Simulation summary

[r2SCAN meta-GGA] Ti5Te4 [I4/m], titanium-site platinum (PtTi) (12-fold site), 1 of 15 replaced: substitution energy = -0.1 eV
[r2SCAN meta-GGA] Mg3Ir2Cu(100) [Cmmm], film 8.6 angstroms in thickness: surface energy = 1.6 J/m²
[HSE06 hybrid DFT] Sr4Sn4O11 [Pm], tin-site lead (PbSn) (5-fold site), 25% Pb doping: theoretical widest gap near the Fermi level = 1.447 eV, theoretical gap between filled and empty levels = 1.447 eV
[r2SCAN meta-GGA] Sc5Ga2Si [Fmmm], scandium-site magnesium (MgSc) (11-fold site), 1 of 20 replaced: substitution energy = 0.7 eV
[r²SCAN+SOC] Y2PtTe(11-20) [R3m], film 10.3 angstroms in thickness: density of states within about 0.2 eV of the Fermi level = 0.367 states/eV per atom
[r2SCAN meta-GGA] SrCu3Si2 [P6_3/mmc], silicon-site germanium (GeSi), 1 of 12 replaced: density of states within about 0.4 eV of the Fermi level = 0.362 states/eV per atom
[r²SCAN+SOC] Hf3Zr4TaN8 [R-3m], zirconium-site bismuth (BiZr) (site 1 of 2), 1 of 8 replaced: substitution energy = 7.2 eV
[PBEsol+DMFT] B2 ruthenium aluminide: largest lasting moment of a d shell in the paramagnet = 0.111 μB, largest instantaneous moment of a d shell = 1.411 μB